Computed values

## CaCl6CsMn (100) (space group C2), slab thickness = 13.8 Å
N12 results
maximum local spin moment: 3.584 μ_B

## AgAlCr4S8 (space group F-43m), neutral missing Cr atom (v_Cr), 28-site supercell
r2SCAN+rVV10 results
remark: not the ground state
total magnetization of the cell: 18 μ_B
maximum local spin moment: 2.871 μ_B

## Au6CrPd5 (001) (space group Immm), slab thickness = 17.9 Å
r²SCAN results
remark: not the ground state
surface energy γ: 1.38 J/m2

## LaZnAl (space group Imm2), (100) surface, 4.6 Å film
r²SCAN results
density of states within about 0.2 eV of the Fermi energy: 1.039 states/eV per atom

## Ge2STe2 (100) (space group Cmc21), slab thickness = 3.8 Å
MACE-MPA-0 (machine-learned potential) results
surface energy γ: 0.17 J/m2

## aluminium nitride (AlN) (space group F-43m), Al-site Zr (Zr_Al), 1 in every 27 substituted
r²SCAN results
remark: doubtful
total magnetization of the cell: 0.333 μ_B
maximum local spin moment: 0.028 μ_B

## Ga3PdSc4 (space group P4/mmm), neutral missing Sc atom (v_Sc) (14-fold site), 32-site supercell
TM results
density of states within about 0.4 eV of the Fermi energy: 0.566 states/eV per atom

## AuSe3SrY (space group P21/m)
r²SCAN results
heat of formation: -1.71 eV atom⁻¹

## Hf15NbRh4Zn4 (space group I4mm)
GGA-PBEsol results
density of states within about 0.4 eV of the Fermi energy: 0.657 states/eV per atom

## strontium zincate (SrZnO2) (space group P3121), O-site N (N_O), 1 in every 18 substituted
DD-RSH-CAM results
calculated energy of the lowest unoccupied state relative to the highest occupied state: 4.092 eV
total magnetization of the cell: 1 μ_B
maximum local spin moment: 0.701 μ_B

## Ir4NiW5 (space group P4/mmm)
PET-OMat-S (machine-learned potential) results
stiffness matrix element C44: 195.6 GPa
Poisson's ratio from the Hill-averaged bulk and shear moduli: 0.277
isotropic aggregate V_P: 5.141 km/s
polycrystalline transverse sound velocity: 2.854 km/s
θ_D^el: 385.1 K

## Ti4AlN3 (space group P63/mmc)
HISS results
calculated energy of the lowest unoccupied state relative to the highest occupied state: 0.000 eV